Computed values

## BiSbTe3 (space group P2/m), Nb on Sb's site, an ordered alloy
r2SCAN+rVV10 with HSE06 band edges results
remark: a charge may not be stable; a further charge may be stable; this method missed its lab check
upper limit of the stable charge-state range: 2 e
minimum stable charge state: -1 e

## rhombohedral Bi2Se3 (space group R-3m), interstitial Li
r2SCAN+rVV10 with HSE06 band edges results
remark: a lower state may be missing; this method missed its lab check
upper limit of the stable charge-state range: 1 e
minimum stable charge state: 0.00 e

## Ga7AlAs8 (space group F-43m), Si_Ga defect, atomically ordered alloy, substitution at the 4a Wyckoff site, 4 neighbouring As atoms, average site–As distance 2.46 Å
DD-RSH-CAM results
remark: this method missed its lab check
upper limit of the stable charge-state range: 1 e
minimum stable charge state: 0.00 e